formula, space group, theory, volume [Å³/atom]
Ga3Ta2Ti4C4, #187, r²SCAN, 13.4
B4As3S4, #147, r2SCAN+rVV10, 17.4
BPS3, #148, r2SCAN+rVV10, 19.1
ordered LiMg0.5Zn2.5In5Te2Se9, #5, r2SCAN+rVV10, 27.9
SrMg2N2, P-3m1, r2SCAN+rVV10, 14.2
W3MnMgN5, #8, r²SCAN, 10.2
InPd2Ni2Ac3La2, #10, r²SCAN, 26.9
MoHgTl6P8O16F16, #12, r2SCAN+rVV10, 16.2